crystal & space group & functional & remark & lowest optical phonon frequency at Γ (imaginary shown as negative) [cm-1] \\
\hline
Ge2PtS2Te2 & C2/m & rVV10 & - & 46.45 \\
YPt$_{2}$Ge & P6$_{3}$/mmc, No. 194 & PET-OMat-S (machine-learned potential) & - & 62.11 \\
Y3Ir2NiAl3 & P-62m & MACE-MPA-0 (machine-learned potential) & - & 69.19 \\
Zr$_{3}$GaO & Cmcm, No. 63 & GGA-PBEsol & - & 111.6 \\
MgNi2Al & P4/mmm & GGA-PBEsol & - & 171.8 \\
RhAu3Cu4 & C2/m & GGA-PBEsol & doubtful: it relaxed to a cell whose proportions differ from the given one's by over 8% & 81.40 \\
Sc2N & P63mc & PET-OMAD-S (machine-learned potential) & - & -41.07 \\
Hf4Sb2AsP & P-3m1 & PET-OMAD-S (machine-learned potential) & - & 73.86 \\
Ti2TaSi2 & P4/mbm & PET-MAD-S 1.6 (machine-learned potential) & - & 96.55 \\
HfSiC$_{2}$ & Pmc2$_{1}$, No. 26 & GGA-PBEsol & - & 73.78 \\
CsAcSSe & R3m, No. 160 & GGA-PBEsol & - & 45.93 \\
Mg4RhPd2Au & R-3m & PET-OMat-S (machine-learned potential) & - & 73.13 \\
NiAu$_{6}$Cu$_{5}$ & Immm, No. 71 & PET-OMat-S (machine-learned potential) & - & 65.34 \\
Hf$_{4}$SbAsP$_{2}$ & P-6m2, No. 187 & PET-OMAD-S (machine-learned potential) & - & 76.26 \\
Cs$_{2}$Pt$_{3}$Te$_{4}$ & Fmmm, No. 69 & PET-OMAD-S+D3(BJ) (machine-learned potential) & doubtful: it relaxed to a cell whose proportions differ from the given one's by over 8% & 34.81 \\
Mg$_{2}$SeI$_{2}$ & R-3m, No. 166 & MACE-MPA-0+D3(BJ) (machine-learned potential) & - & 47.72 \\
MnZnF4 & P21/c & MACE-MPA-0 (machine-learned potential) & not the ground state & 83.30 \\
AgCu3 & Imma & EAM (force field) & - & 92.99 \\
Ba$_{4}$PI$_{5}$ & C2/m, No. 12 & GGA-PBEsol & - & 16.35 \\
Y$_{4}$C$_{2}$Te & R-3m, No. 166 & PET-MAD-S 1.6 (machine-learned potential) & - & 56.27 \\
VRuNiGa & I-4m2, No. 119 & GGA-PBEsol & - & 151.0 \\
Hf4InC2As & P-6m2 & GGA-PBEsol & - & 62.30 \\
Sc$_{4}$RhAu$_{2}$Ag & R-3m, No. 166 & GGA-PBEsol & - & 48.26 \\
Pt$_{5}$Cu$_{6}$Zn & Immm, No. 71 & GGA-PBEsol & - & 75.69 \\
Ir$_{4}$Pt$_{5}$ & I4/mmm, No. 139 & MACE-MPA-0 (machine-learned potential) & - & 96.49 \\
La$_{5}$NS$_{4}$ & I4/mmm, No. 139 & PET-OMat-S (machine-learned potential) & - & 41.12 \\
LaPtI & P-3m1, No. 164 & PET-MAD-S 1.6+D3(BJ) (machine-learned potential) & doubtful: it relaxed to a cell whose proportions differ from the given one's by over 8% & 38.76 \\
Cd$_{5}$S$_{2}$Se$_{2}$Te & Cm, No. 8 & GGA-PBEsol & - & 31.11 \\
MnCo$_{3}$B$_{2}$ & Fmm2, No. 42 & MACE-MPA-0 (machine-learned potential) & - & 144.8 \\
BaZrNb2O8 & P-3m1 & GGA-PBEsol & - & -50.92 \\
SrAg$_{5}$In & I-4m2, No. 119 & GGA-PBEsol & - & 63.73 \\
BeZn$_{3}$S$_{2}$Se$_{2}$ & R3m, No. 160 & SevenNet-0 (machine-learned potential) & - & 51.25 \\